Simulation summary

Compound & Space group & Method & Remark & Mixing energy relative to Ga$_3$Al$_2$N$_3$As$_2$ and Ga$_3$Al$_2$N$_3$Sb$_2$ in the Cm structure [meV atom⁻¹] \\
\hline
Ga$_3$Al$_2$N$_3$SbAs & No. 8 & LDA & doubtful: it includes the strain energy of another functional's geometry & 54.32 \\